We ran r2SCAN+rVV10 on GaSn$_{2}$Sb (P$\bar{4}$2$_{1}$m) and found that its density is 5.63 g/cm3, its E$_{coh}$ is 3.26 eV per atom and its density of states at the Fermi level is 0.005 per eV per atom.